Calculated properties

Calculations on SiC (P6_3mc) ((0001) plane strained biaxially by +0.5%) with GFN1-xTB (tight binding) yield a mean electron effective mass of 0.57 m_e. When unstrained SiC (alpha, wurtzite, P63mc) is measured, the electron mass is 0.6 m_e (300 K).

With DFT-LDA, we obtain for Mg2ZnHgSTe3 (Pmm2) ((001) plane strained biaxially by +0.5%) a mean electron effective mass of 0.10 m_e.

With GGA-PBEsol, we obtain for SnSi3O8 (C2) (cell parameters taken from GeSi3O8) a mean electron effective mass of 0.70 m_e.

Calculations on Ag2TaNbO6 (R3) ((11-20) plane strained biaxially by +1.6%) with GGA-PBEsol yield a mean electron effective mass of 0.57 m_e.

With GGA-PBE, we obtain for ZnAl2P2I2 (C2) (+1% biaxial strain in the (001) plane) a mean electron effective mass of 0.46 m_e.

With r²SCAN, we obtain for a freestanding sheet of In3GaS4 (in-plane strain: +0.5%, biaxial) a mean electron effective mass of 0.27 m_e.

With GGA-PBEsol, we obtain for Sc4InN5 (R-3m) (+0.75% uniaxial strain along [11-20]) (remark: doubtful) a mean electron effective mass of 0.36 m_e.

Calculations on cubic ZrO2 (Fm-3m) (at a pressure of 3 GPa) with GGA-PBEsol yield a mean electron effective mass of 0.78 m_e.

With DFT-LDA, we obtain for PbHg2I6 (R3m) a mean electron effective mass of 0.36 m_e.

Calculations on InAl2PAs2 (I-4m2) (at a pressure of 1 GPa) with GGA-PBEsol (remark: doubtful) yield a mean electron effective mass of 0.12 m_e.

Calculations on MgAlLuO4 (I4mm) with GGA-PBE yield a mean electron effective mass of 0.26 m_e.

With GGA-PBEsol, we obtain for Ga3AlAs4 (I-42m) (+3% uniaxial strain parallel to [100]) a mean electron effective mass of 0.04 m_e.

With GGA-PBE, we obtain for Hf3ZrO8 (I-42m) (+2% biaxial strain in the (001) plane) a mean electron effective mass of 0.83 m_e.

Calculations on MgZn2SeTe2 (P3m1) with revPBE+D3 yield a mean electron effective mass of 0.12 m_e.

With GGA-PBEsol, we obtain for cubic HfO2 (Fm-3m) a mean electron effective mass of 0.78 m_e.

Calculations on CdSn2ZnO4 (Imm2) with r2SCAN+rVV10 yield a mean electron effective mass of 2.68 m_e.